Simulation summary

- amorphous SiO2 with 4.1 OH per nm², reaction O-[C5H13O2Si]* + Hf(NEtMe)4 → O-Hf(NEtMe)3* + [C5H13O2Si]NEtMe (Hf(NEtMe)4 = tetrakis(ethylmethylamido)hafnium) at a full inhibitor layer of trimethoxy(propyl)silane (bound by Si(nPr)(OMe)3 + H* → SiC5H13O2* + CH4O; 2.8 per nm²), less one molecule per cell,, 1.45 nm² cell, gas at 10 Pa: transition-state theory on rev-vdW-DF2//r2SCAN+rVV10 (remark: not checked against measurements; crowded by its periodic images; one patch of a glass that a learned potential made; the slab has a lower form; with estimated vibrations) log10 of the site-normalised net rate (s⁻¹) at 150 °C, parallel reactions not considered -25.7, log10 of the site-normalised net rate (s⁻¹) at 250 °C, parallel reactions not considered -22.3, log10 of the site-normalised net rate (s⁻¹) at 350 °C, parallel reactions not considered -20.0
- amorphous Si<sub>3</sub>N<sub>4</sub> with 4.3×10¹⁴ cm⁻² NH<sub>2</sub> and 4.3×10¹⁴ cm⁻² NH, reaction Ru(chd)(CO)3 → RuC9H8O3(NH2)* (in which the surface's Si-N bond parts, with what it took from the surface in brackets; Ru(chd)(CO)3 = tricarbonyl(1,3-cyclohexadiene)ruthenium) at a full inhibitor layer of acetylacetone (enol) (bound by Hacac + NH2* → C5H7O2* + NH3; 3.4 per nm²), A = 1.16 nm², P = 10 Pa: transition-state theory on HSE06-D3(BJ)//r2SCAN+rVV10 (remark: not checked against measurements; from a constrained structure, not a true saddle; its edge-sharing tetrahedra may be unusually reactive; one patch of a glass that a learned potential made; the final products' energy is unknown; the slab has a lower form; with estimated vibrations) log10 of the site-normalised net rate (s⁻¹) at 150 °C, parallel reactions not considered -51.9, log10 of the site-normalised net rate (s⁻¹) at 250 °C, parallel reactions not considered -42.6, log10 of the site-normalised net rate (s⁻¹) at 350 °C, parallel reactions not considered -36.2
- non-crystalline Al<sub>2</sub>O<sub>3</sub> with 7.2 surface OH groups per square nanometer, reaction [C2H5O]* + MoF6 → F* + [C2H5O]MoF5 at a full inhibitor layer of ethanol (bound by EtOH + OH* → C2H5O* + H2O; 5.4 per nm²), less one molecule per cell,, A = 1.11 nm², P = 10 Pa: transition-state theory on r2SCAN+rVV10 (remark: not checked against measurements; from a constrained structure, not a true saddle; one patch of a glass that a learned potential made; the slab has a lower form; with estimated vibrations) log10 of the site-normalised net rate (s⁻¹) at 250 °C, parallel reactions not considered 3.2, log10 of the site-normalised net rate (s⁻¹) at 400 °C, parallel reactions not considered 2.2, log10 of the site-normalised net rate (s⁻¹) at 550 °C, parallel reactions not considered 1.6
- bare Ru(0001), reaction [C6H13S]* + Ru(EtCp)2 → EtCp* + [C6H13S]Ru(EtCp) (Ru(EtCp)2 = bis(ethylcyclopentadienyl)ruthenium) at a full inhibitor layer of hexanethiol (bound by HexSH → C6H13S* + ½ H2; 5.7 per nm²), 1.57 nm² cell, gas at 10 Pa: transition-state theory on optB88-vdW//r2SCAN+rVV10 (remark: not checked against measurements; an inhibitor lifts off the surface, over an unknown barrier; from a constrained structure, not a true saddle; the final products' energy is unknown; with estimated vibrations) log10 of the site-normalised net rate (s⁻¹) at 150 °C, parallel reactions not considered -78.1, log10 of the site-normalised net rate (s⁻¹) at 250 °C, parallel reactions not considered -63.5, log10 of the site-normalised net rate (s⁻¹) at 350 °C, parallel reactions not considered -53.5
- non-crystalline Ta<sub>2</sub>O<sub>5</sub> with 4.7 surface OH groups per square nanometer, reaction HfCpCl3 → Hf(C5H5)Cl2* + Cl* (HfCpCl3 = trichloro(cyclopentadienyl)hafnium), A = 1.27 nm², P = 10 Pa: transition-state theory on r2SCAN+rVV10 (remark: this method missed its lab check on sticking probabilities; includes a surface proton's move; one patch of a glass that a learned potential made; the product can fall back, so it assumes a further step that takes 1 s; the saddle may be that of another motion; the slab has a lower form) log10 of the site-normalised net rate (s⁻¹) at 150 °C, parallel reactions not considered -3.5, log10 of the site-normalised net rate (s⁻¹) at 250 °C, parallel reactions not considered -2.7, log10 of the site-normalised net rate (s⁻¹) at 350 °C, parallel reactions not considered -2.2, log10 of the site-normalised net rate (s⁻¹) at 450 °C, parallel reactions not considered -3.1
- clean TiN(100), reaction [C5HF6O2]* + MoO2Cl2 → Cl* + [C5HF6O2]MoO2Cl* at a full inhibitor layer of hexafluoroacetylacetone (enol) (bound by Hhfac → C5HO2F6* + ½ H2; 2.8 per nm²), A = 1.78 nm², P = 10 Pa: transition-state theory on rev-vdW-DF2//r2SCAN+rVV10 (remark: not checked against measurements; its electronic state is in doubt; other bonds change too; the product can fall back, so it assumes a further step that takes 1 s; with estimated vibrations) log10 of the site-normalised net rate (s⁻¹) at 250 °C, parallel reactions not considered -26.0, log10 of the site-normalised net rate (s⁻¹) at 400 °C, parallel reactions not considered -20.7, log10 of the site-normalised net rate (s⁻¹) at 550 °C, parallel reactions not considered -18.7
- clean Cu(111) surface, reaction SiMe2(C2H4CF3)(NMe2) → C7H15F3NSi* + H* (by C-H scission; SiMe2(C2H4CF3)(NMe2) = (dimethylamino)dimethyl(3,3,3-trifluoropropyl)silane), A = 0.88 nm², P = 10 Pa: transition-state theory on r2SCAN+rVV10 (remark: this method missed its lab check on sticking probabilities; assumes that the H is carried off; crowded by its periodic images) log10 of the site-normalised net rate (s⁻¹) at 150 °C, parallel reactions not considered 0.5, log10 of the site-normalised net rate (s⁻¹) at 250 °C, parallel reactions not considered 0.0, log10 of the site-normalised net rate (s⁻¹) at 350 °C, parallel reactions not considered -0.3, log10 of the site-normalised net rate (s⁻¹) at 450 °C, parallel reactions not considered -0.4
- clean Mo(110) surface, reaction Mo(MeCp)(CO)2(NO) → O* + C8H7MoNO2* (Mo(MeCp)(CO)2(NO) = dicarbonyl(methylcyclopentadienyl)(nitrosyl)molybdenum) at a full inhibitor layer of (dimethylamino)trimethylsilane (bound by SiMe3(NMe2) → SiC5H14N* + ½ H2; 2.0 per nm²), A = 1.54 nm², P = 10 Pa: transition-state theory on r2SCAN+rVV10 (remark: not checked against measurements; from a constrained structure, not a true saddle; the inhibitors move aside, over an unknown barrier; the rate leaves out the wait in a deeper state, so may be far too fast; the top may be a constrained point on the way into the layer; with estimated vibrations) log10 of the site-normalised net rate (s⁻¹) at 150 °C, parallel reactions not considered -0.4, log10 of the site-normalised net rate (s⁻¹) at 250 °C, parallel reactions not considered -0.7, log10 of the site-normalised net rate (s⁻¹) at 350 °C, parallel reactions not considered -0.9
- non-crystalline HfO<sub>2</sub> with 6.7 surface OH groups per square nanometer, reaction C6H6N* + H* → aniline at a full inhibitor layer of aniline (bound by aniline + OH* → C6H6N* + H2O; 4.2 per nm²), cell footprint 1.19 nm²: transition-state theory on HSE06-D3(BJ)//r2SCAN+rVV10 (remark: r2SCAN+rVV10 missed its lab check on layers' densities and losses; a higher saddle may lie on the way; an unconfirmed saddle; one patch of a glass that a learned potential made; other bonds change too; the loss may only thin the layer; with estimated vibrations) log10 of the site-normalised net rate (s⁻¹) at 150 °C, parallel reactions not considered 0.2, log10 of the site-normalised net rate (s⁻¹) at 250 °C, parallel reactions not considered 3.6, log10 of the site-normalised net rate (s⁻¹) at 350 °C, parallel reactions not considered 5.9, log10 of the site-normalised net rate (s⁻¹) at 450 °C, parallel reactions not considered 7.5
- clean W(110) surface, reaction Mo(C6H6)2 → Mo(C6H6)* + C6H6* at a full inhibitor layer of acetic acid (bound by AcOH → C2H3O2* + ½ H2; 7.4 per nm²), A = 1.48 nm², P = 10 Pa: transition-state theory on rev-vdW-DF2//r2SCAN+rVV10 (remark: not checked against measurements; a structure isn't fully relaxed; a surface atom is drawn up, over an unknown barrier; from a constrained structure, not a true saddle; includes a rearrangement of the surface; its electronic state is in doubt; the final products' energy is unknown; the inhibitors move aside, over an unknown barrier; with estimated vibrations) log10 of the site-normalised net rate (s⁻¹) at 150 °C, parallel reactions not considered -109.6, log10 of the site-normalised net rate (s⁻¹) at 250 °C, parallel reactions not considered -89.0, log10 of the site-normalised net rate (s⁻¹) at 350 °C, parallel reactions not considered -74.9